First-principles data

* bare GaN(10-10), Si atom (in Cl2HSi; bonded to H and 2 Cl, and to N of the surface) of reacted SiHCl3 (split into Cl2HSi (on Ga and N) and Cl (on Ga)), coverage 1.01 per nm²: HSE06 ΔSCF on r²SCAN+rVV10 geometries (remark: its lab check passed, but had no case like this; other products may be lower) Si 2p3/2 binding energy (referenced to the vacuum level of the adsorbate-free surface, calibrated to one measured line) 107.56 eV
* bare C54-TiSi2(001), Si atom (bonded to O and 3 C) of intact adsorbed SiMe3(OMe), coverage 0.64 per nm²: PBEsol ΔSCF on r²SCAN+rVV10 geometries (remark: its lab check passed, but had no case like this; the thin slab distorts; the surface is metastable, as it has a lower form; at best metastable, as a reacted form is lower; a bond of the surface opens; the hole is probably overscreened in this small cell) Si 2p3/2 BE (vs. EF, one-point calibration to experiment) 102.16 eV, Si 2p3/2 CLS relative to the substrate component 3.01 eV
* adsorbate-free β-Ga2O3(010), Si atom (in Cl2Si; bonded to 2 Cl, and to 2 O of the surface) of reacted SiCl4 (split into Cl2Si (on O) and 2 × Cl (on Ga)), surface coverage 0.73 nm⁻²: r²SCAN ΔSCF on r²SCAN+rVV10 geometries (remark: its lab check passed, but had no case like this; the surface is metastable, as it has a lower form; other products may be lower) Si 2p3/2 binding energy (referenced to the vacuum level of the adsorbate-free surface, calibrated to one measured line) 108.72 eV
* bare monoclinic HfO2(001), Si atom (bonded to 4 Cl, and to 2 O of the surface) of intact adsorbed SiCl4, coverage 0.95 per nm²: r²SCAN ΔSCF on r²SCAN+rVV10 geometries (remark: its lab check passed, but had no case like this; the surface is metastable, as it has a lower form; at best metastable, as a reacted form is lower) Si 2p3/2 binding energy (referenced to the vacuum level of the adsorbate-free surface, calibrated to one measured line) 108.01 eV
* adsorbate-free β-Si3N4(0001), Si atom (in H2ISi; bonded to 2 H and I, and to N of the surface) of reacted SiH2I2 (split into H2ISi (on N and Si) and I (on Si)), surface coverage 0.67 nm⁻²: HSE06 ΔSCF on r²SCAN+rVV10 geometries (remark: its lab check passed, but had no case like this; the surface is metastable, as it has a lower form; other products may be lower) Si 2p3/2 binding energy (referenced to the vacuum level of the adsorbate-free surface, calibrated to one measured line) 107.35 eV, Si 2p3/2 CLS relative to the substrate component 0.54 eV
* clean Mo(110), Si atom (bonded to 2 Cl, and to 3 Mo of the surface) of intact adsorbed SiCl2, surface coverage 0.89 nm⁻²: r²SCAN ΔSCF on r²SCAN+rVV10 geometries (remark: its lab check passed, but had no case like this; at best metastable, as a reacted form is lower) Si 2p3/2 BE (vs. EF, one-point calibration to experiment) 100.04 eV
* bare, unpassivated (101) surface of the anatase polymorph of TiO2, Si atom (bonded to 3 C and Cl) of intact adsorbed SiMe3Cl, surface coverage 0.86 nm⁻²: HSE06 ΔSCF on r²SCAN+rVV10 geometries (remark: its lab check passed, but had no case like this; at best metastable, as a reacted form is lower) Si 2p3/2 binding energy (referenced to the vacuum level of the adsorbate-free surface, calibrated to one measured line) 106.88 eV
* Ru(0001) with 1 ML of H in fcc sites, Si atom (in a molecule with no bond to the surface; bonded to N and 3 C) of intact adsorbed trimethyl(pyrrolidino)silane, surface coverage 0.99 nm⁻²: PBEsol ΔSCF on r²SCAN+rVV10 geometries (remark: its lab check passed, but had no case like this; the hole is probably overscreened in this small cell) Si 2p3/2 BE (vs. EF, one-point calibration to experiment) 100.10 eV
* clean Cu(111), Si atom (in C3H9Si; bonded to 3 C, and to 3 Cu of the surface) of the adsorbed product of the step SiHMe3 → SiMe3* + H*, surface coverage 1.14 nm⁻²: RPBE ΔSCF on r²SCAN+rVV10 geometries (remark: its lab check passed, but had no case like this; the product may have lower forms) Si 2p3/2 BE (vs. EF, one-point calibration to experiment) 99.58 eV
* amorphous SiO2 with 2.1 OSiMe3 and 2.1 OH per nm², surface Si atom (bonded to O and 2 C, and to O of the adsorbate; 1.8 Å below the adsorbate-free surface's top heavy atom) beside reacted MeCHO (turned into C3H7O (with CH3 from the slab, on Si)), coverage 0.69 per nm²: PBEsol ΔSCF on r²SCAN+rVV10 geometries (remark: its lab check passed, but had no case like this; one small patch, and a learned potential made the glass; the surface is metastable, as it has a lower form; other products may be lower) Si 2p3/2 binding energy (referenced to the vacuum level of the adsorbate-free surface, calibrated to one measured line) 106.05 eV, Si 2p3/2 CLS relative to the substrate component -2.07 eV
* clean α-Al2O3(0001), Si atom (in C6H16NSi; bonded to 2 H and N, and to 2 O of the surface) of the adsorbed product of the step SiH3* → SiH2* + H* (earlier: SiH3(NiPr2) dissociates at its bond to NiPr2), surface coverage 0.73 nm⁻²: r²SCAN ΔSCF on r²SCAN+rVV10 geometries (remark: its lab check passed, but had no case like this; the product may have lower forms) Si 2p3/2 binding energy (referenced to the vacuum level of the adsorbate-free surface, calibrated to one measured line) 106.20 eV
* uncovered (111) face of CoSi2 with a terminal silicon–cobalt–silicon trilayer, surface Si atom (bonded to 3 Co and 3 Si, and to Cl and Mo of the adsorbate; 0.1 Å below the adsorbate-free surface's top heavy atom) beside intact adsorbed MoOCl4, surface coverage 0.91 nm⁻²: r²SCAN ΔSCF on r²SCAN+rVV10 geometries (remark: its lab check passed, but had no case like this; partly dissociated, with a bond stretched by over 18%; at best metastable, as a reacted form is lower) Si 2p3/2 BE (vs. EF, one-point calibration to experiment) 99.34 eV, Si 2p3/2 CLS relative to the substrate component -0.05 eV, initial-state Si 2p3/2 chemical shift referenced to the substrate signal 0.05 eV, ΔBE_final(Si 2p3/2) vs. substrate peak -0.10 eV
* bare Pd(111), Si atom (in SiH; bonded to H, and to 3 Pd of the surface) of reacted SiH2I2 (split into SiH (on Pd), H (on Pd) and 2 × I (on Pd)), coverage 0.95 per nm²: r²SCAN ΔSCF on r²SCAN+rVV10 geometries (remark: its lab check passed, but had no case like this; other products may be lower) Si 2p3/2 BE (vs. EF, one-point calibration to experiment) 99.42 eV
* Si0.5Ge0.5(100) surface with OH bound to the Si atom and H to the Ge atom of each dimer, on alternating sides of the row, surface Si atom (bonded to Si and 2 Ge, and to C of the adsorbate; 1.5 Å below the adsorbate-free surface's top heavy atom) beside reacted AlMe3 (split into C2H7AlO (with OH from the slab, with no bond to the surface) and CH3 (on Si)), surface coverage 0.82 nm⁻²: HSE06 ΔSCF on r²SCAN+rVV10 geometries (remark: its lab check passed, but had no case like this; one random arrangement of the alloy; other products may be lower) Si 2p3/2 binding energy (referenced to the vacuum level of the adsorbate-free surface, calibrated to one measured line) 104.00 eV, Si 2p3/2 CLS relative to the substrate component 0.27 eV
* Si(100)-(2×1) with every dimer capped by one OH and one H, the OH groups aligned on one side of the row, surface Si atom (bonded to H and 2 Si, and to O of the adsorbate; 1.4 Å below the adsorbate-free surface's top heavy atom) beside reacted SOCl2 (split into Cl2S (with no bond to the surface) and O (on Si)), surface coverage 0.85 nm⁻²: r²SCAN ΔSCF on r²SCAN+rVV10 geometries (remark: its lab check passed, but had no case like this; the surface is metastable, as it has a lower form; other products may be lower) Si 2p3/2 binding energy (referenced to the vacuum level of the adsorbate-free surface, calibrated to one measured line) 104.75 eV, Si 2p3/2 CLS relative to the substrate component 1.18 eV, initial-state Si 2p3/2 chemical shift referenced to the substrate signal 0.52 eV, ΔBE_final(Si 2p3/2) vs. substrate peak 0.66 eV
* am-InGaZnO4 with a surface OH concentration of 6.9 per nm², Si atom (in a molecule with no bond to the surface; bonded to 3 H and N) of intact adsorbed SiH3(NiPr2), surface coverage 0.86 nm⁻²: HSE06 ΔSCF on r²SCAN+rVV10 geometries (remark: its lab check passed, but had no case like this; one small patch, and a learned potential made the glass; the surface is metastable, as it has a lower form) Si 2p3/2 binding energy (referenced to the vacuum level of the adsorbate-free surface, calibrated to one measured line) 105.77 eV